{"formula": "B/P co-doped amorphous silica (3 B and 2 P per 14 Si, Si28B6P4O75 supercell)", "case": "reaction P-O + H2S → P-SH + H-O of one molecule with one P-O bond, at one 1.57 Å bond picked for a low transition state and for a low product, with the attacked P bonded to 4 O, and the leaving O to 1 P and 1 Si at an angle of 151° to the bond, in the product", "xc": "r2SCAN+rVV10", "remark": "the glass is a bond-switching model", "net Bader charge of the phosphorus atom under attack [e]": 3.34, "Bader charge q(O) of the leaving atom [e]": -1.51, "partial charge (Bader) on the molecule's S [e]": -0.36, "QTAIM charge of the transferred H atom [e]": 0.69}